Calculations on BaTa2As2O11 in R-3m, no. 166 (+2.4% biaxial strain in the (11-20) plane, other dimensions held) with DFT-r2SCAN yield an average nearest-neighbor distance of 1.834 angstrom and a maximum distance from O to its first-shell neighbors of 1.905 angstrom.